| Crystal | Symmetry | Case | Method | Result |
|---|---|---|---|---|
| sodium nickel lead oxide Na2NiPbO4 | P2/m | neutral lead-on-nickel antisite defect, supercell size: 32 atoms | DFT-r2SCAN | average outward displacement of the defect's nearest neighbors 0.267 Å; greatest distance moved by any host atom 0.271 Å |
| Zn2PCl | I-42d | - | mBEEF | volume per atom 22.6 Å³/atom |